DFT results

| crystal | system | functional | remark | defect-induced shift of the same atom's O K-edge onset [eV] | O K-edge XANES centroid shift (same atom, with defect minus without) [eV] |
|---|---|---|---|---|---|
| amorphous phase of In-Ga-Zn-O with 3:1:1 cation stoichiometry | O atom (neighbours Ga at 1.86 Å (which has 4 O), In at 2.12 Å (5 O), In at 2.37 Å (6 O); 2.2 Å from the defect) at an O vacancy (charge +2; the missing O was bonded to 2 In and 1 Ga; nearest metals Ga at 1.9 Å, In at 2.2 Å, In at 2.2 Å, In at 3.4 Å and In at 3.8 Å) | r²SCAN with half a core hole | such values missed their lab check; a learned potential made the glass; includes a lasting rearrangement of the glass | 0.33 | 0.19 |
| amorphous phase of In-Ga-Zn-O with 1:3:6 cation stoichiometry | O atom (of a hydroxyl; neighbours Zn at 2.03 Å (which has 4 O), Zn at 2.11 Å (5 O), In at 2.28 Å (5 O); H at 1.002 Å; 1.0 Å from the defect) at interstitial H (charge +1; as a hydroxyl; nearest metals Zn at 2.4 Å, Zn at 2.5 Å, Zn at 2.7 Å, Ga at 2.9 Å and In at 2.9 Å) | LAK with a full core hole on r²SCAN geometries | such values missed their lab check; a learned potential made the glass | 2.23 | 1.02 |